With DFT (r2SCAN), we obtain for Th4AsP2 in I-42d a calculated density of 10.07 g/cm³, a decomposition energy ΔE_d (compound minus competing phases) of 202 meV/atom, a cohesive energy E_c of 6.02 eV per atom and a D(E_F) of 0.94 per eV per atom.
With DFT (r2SCAN), we obtain for Li4HfGeN4 in P2_1/m a decomposition energy ΔE_d (compound minus competing phases) of 56 meV/atom.
Calculations on Hf3ZrN4 (hafnium zirconium nitride) in Pm-3m with DFT (PBE) yield an enthalpy of formation of -1.67 eV per atom.
With DFT (r2SCAN), we obtain for ZrFeSi (zirconium iron silicide) in Pnma a B_0 of 152 GPa.
Calculations on CrVMoO7 (chromium vanadium molybdenum oxide) in P-1 with r²SCAN+U yield a calculated density of 3.70 g/cm³ and a decomposition energy ΔE_d (compound minus competing phases) of -2 meV/atom.
With DFT (PBE), we obtain for LiCr2F6 (lithium chromium fluoride) in P-31c a maximum local magnetic moment of 2.96 μ_B, a μ_0M_s of 0.80 T, a Fermi-level spin polarization magnitude of 100 % and a FM stabilisation energy against the most favourable competing order of 20.7 meV per magnetic atom.
With r²SCAN+U, we obtain for CaMn4Fe3O12 (calcium manganese iron oxide) in Im-3 a maximum local magnetic moment of 3.23 μ_B, a μ_0M_s of 1.41 T, a Fermi-level spin polarization magnitude of 100 % and a FM stabilisation energy against the most favourable competing order of 34 meV per magnetic atom.
Calculations on SrV2O6 (strontium vanadium oxide) in C2/m with r²SCAN+rVV10 yield an enthalpy of formation of -2.84 eV per atom.